DFT results

Al₃PAs₂ (space group Imm2, #44), (010) surface, 6.0 Å film
functional: PW91
remark: doubtful: it includes the strain energy of another functional's geometry
specific surface energy: 0.8 J/m²

beta-tin Si, (110) surface, 21.9 Å film
functional: PET-OMat-S (machine-learned potential)
specific surface energy: 1.1 J/m²
expt.: Si (Fd-3m): surface energy = 1.81 J/m² (single crystal, (110) face, double cantilever beam)